First-principles data

Compound & Case & Functional & Remark & Result \\
\hline
N$_2$H$_4$ on Cl/Rh(111) at an Cl precoverage of 4.0 atoms/nm² & 1.01 nm² cell & rev-vdW-DF2 & this method missed its lab check on clean surfaces & adsorbate binding energy (negative = attractive) -1.63 eV; ΔΔE_ads vs. clean surface (positive = weaker binding) -0.07 eV \\
CoO adsorbed on Co(0001) & - & rev-vdW-DF2 & this method missed its lab check & adsorbate binding energy (negative = attractive) -4.57 eV; E$_{form}$ (ref. Co(s), H$_2$O(g), H$_2$(g)) 0.96 eV \\
C2H6 adsorbed on Al/Rh-terminated RhAl(110) & - & optB88-vdW//rev-vdW-DF2 & the same calculation in rev-vdW-DF2 missed its lab check & adsorbate binding energy (negative = attractive) -0.29 eV; formation energy (reference species: CH$_4$(g), H$_2$(g)) 0.42 eV \\
CF$_4$ on an initially clean (110) surface of NiAl & coverage 1.08 per nm², intact & r2SCAN+rVV10 & this method missed its lab check & electronic adsorption energy ΔE$_{ads}$, exothermic negative -0.17 eV \\
C$_6$H$_6$* on Ru(10$\bar{1}$1) & - & RPBE//rev-vdW-DF2 & the same calculation in rev-vdW-DF2 missed its lab check & adsorbate binding energy (negative = attractive) -0.83 eV; formation energy (reference species: CH$_4$(g), H$_2$(g)) 6.17 eV \\
adsorbed atomic Cl on Al-terminated Al$_3$Ti(110) & - & RPBE//rev-vdW-DF2 & the same calculation in rev-vdW-DF2 missed its lab check & adsorbate binding energy (negative = attractive) -3.33 eV; formation energy (reference species: HCl(g), H$_2$(g)) -1.13 eV \\
Ru(EtCp)2 adsorbed on bare rutile TiO2(110) & coverage 0.87 per nm², intact & RPBE-D3//r2SCAN+rVV10 & not checked against measurements; depends on the slab's thickness & electronic adsorption energy ΔE$_{ads}$, exothermic negative -1.15 eV \\
BF$_3$ adsorbed at the a-Al$_2$O$_3$ surface with an F density of 7.2 per nm² & coverage 0.90 per nm², intact & HSE06-D3//r2SCAN+rVV10 & not checked against measurements; one small patch, and a learned potential made the glass; the surface is metastable, as it has a lower form; a bond of the surface opens & electronic adsorption energy ΔE$_{ads}$, exothermic negative -1.34 eV \\
AlHMe2 adsorbed on Si(100)-(2×1), with one Cl on each dimer atom & coverage 0.85 per nm², intact & r2SCAN+rVV10 & not checked against measurements; counts from the monomer, though the vapour can be largely dimers; at best metastable, as a reacted form is lower in r2SCAN+rVV10 & electronic adsorption energy ΔE$_{ads}$, exothermic negative -0.43 eV \\
Al(CH3CH(CH2)CH3)2(iPr-amd) adsorbed on Al-terminated θ-CuAl2(001) & iPr-amd: N,N'-diisopropylacetamidinate & r2SCAN+rVV10//rev-vdW-DF2 & the same calculation in rev-vdW-DF2 missed its lab check & adsorbate binding energy (negative = attractive) -1.09 eV; E$_f$ (vs. Al(s), CH$_4$(g), NH$_3$(g), H$_2$(g)) 10.92 eV \\
HfCl$_4$ adsorbed on GaAs(100)-(2×2), ending in As dimers with one H each & coverage 0.78 per nm², intact & ωB97M-V//r2SCAN+rVV10 & not checked against measurements & electronic adsorption energy ΔE$_{ads}$, exothermic negative -1.06 eV \\
Si$_3$H$_8$-adsorbed α-cristobalite SiO$_2$ (101) surface, 4.9 single silanol groups/nm² & coverage 0.61 per nm², intact & ωB97M-V//r2SCAN+rVV10 & the same calculation in r2SCAN+rVV10 missed its lab check & electronic adsorption energy ΔE$_{ads}$, exothermic negative -0.54 eV \\